- ilmenite TiCoO₃: DFT-r2SCAN calculated bandgap 1.31 eV; vs measured: band gap 2.2 eV
- Ga₂Y (P6/mmm, hexagonal), (112̄0) facet: r2SCAN+rVV10 specific surface energy 1.57 J m-2